Within r²SCAN with hybrid band edges, the a-Si₀.₈Ba₀.₂O₁.₈/4H-SiC interface (remark: a learned potential made the glass) is found to have a hole barrier of 2.47 eV.
the a-Ti₀.₇Ta₀.₃O₁.₅₆N₀.₃₉/GaN interface was studied in r²SCAN with hybrid band edges (remark: a learned potential made the glass), where its hole barrier equals 0.157 eV.
Within r²SCAN with HSE06 band edges, NiSc in contact with a-HfO₂ (remark: a learned potential made the glass; doubtful) is found to have a hole barrier of 4.495 eV.
crystalline Au3Ni on amorphous Al2O3 with 4.5 O/nm² between them was studied in r²SCAN with HSE06 band edges (remark: a learned potential made the glass; doubtful), where its hole barrier equals 1.89 eV.
Within r²SCAN with HSE06 band edges, crystalline Zn₃Ru in contact with a-HfSiO₄, with 4.5 interfacial O atoms per nm² (remark: a learned potential made the glass; doubtful) is found to have a hole barrier of 3.719 eV.
crystalline MgTi in contact with a-Al₂O₃ was studied in r²SCAN with HSE06 band edges (remark: a learned potential made the glass; doubtful), where its hole barrier equals 4.773 eV.
Within r²SCAN with HSE06 band edges, NiSc in contact with a-Al₂O₃ (remark: a learned potential made the glass; doubtful) is found to have a hole barrier of 4.854 eV.
Within r²SCAN+rVV10 with HSE06 band edges, the 1L Bi₂Se₃/W(111) interface (remark: the sheet didn't stay whole; this method failed a lab check: a barrier's change between two contacts, against spectra) is found to have a hole barrier of 1.412 eV.